Computed values

| compound | space group | functional | result |
|---|---|---|---|
| Rh2MnGa | P4/mmm | r²SCAN | atomic volume 13.7 A^3/atom |
| intermetallic Zr₄TiAl₃ | Pmma | r²SCAN | maximum local spin magnetic moment μ_spin within a sphere 1.30 μ_B; E(best non-AM order) − E(best AM order) -79 meV per magnetic atom |
| intermetallic BaAu₂Al₃ | C2/m | r²SCAN | ρ × λ (worst axis) 35.6 ×10⁻¹⁶ Ω m² |
| silver selenide AgSe | Cmcm | r2SCAN+rVV10 | C_abs/V of a small sphere in water (400–700 nm) 14 μm²/μm³; C_abs/V of a small sphere in water (700–1350 nm) 18 μm²/μm³ |